DFT results

A Ge dopant on a Ga site paired with a Fe dopant on a Ga site (GeGa–FeGa) in monoclinic gallia (charge 0, spin 2, on the Ga site with 4 O at a mean 1.84 Å and the Ga site with 6 O at a mean 2.00 Å, about C1 symmetry) was studied in r2SCAN on HSE06 geometries, where its sum of Fe atomic spin populations equals 3.67 electrons, its sum of Ga atomic spin populations equals 0.01 electrons, its sum of Ge atomic spin populations equals 0.00 electrons and its sum of O atomic spin populations equals 0.32 electrons.